According to DFT (r2SCAN), a Zn atom (bonded to 4 O; 2.04 Å from the defect) at an O vacancy (charge 0; the missing O was bonded to 2 In and 1 Zn; nearest metals In at 1.8 Å, In at 1.9 Å, Zn at 2.0 Å, Ga at 3.0 Å and Zn at 3.4 Å) in a-InGaZnO4 model prepared by cooling at 3 K/ps (remark: not checked against measurements; a learned potential made the glass; with the core hole its sign may differ) has an initial-state Zn 1s binding-energy shift (relative to its element's mean in the defect-free film) of 0.45 eV and an initial-state Zn 1s binding-energy shift (relative to the same atom without the defect) of 0.54 eV.